I41/amd TiO2 (anatase) as a freestanding (101) slab 6 cation layers thick, bare 2×1 supercell of 39 Å² with 1 Zr substituting for Ti, dopants in cation layer 2 from the surface | one-shot HSE06 on r2SCAN+rVV10 orbitals and geometries (remark: not checked against measurements) | solution energy (taking up monoclinic ZrO2 and giving off rutile TiO2) 0.491 eV per Zr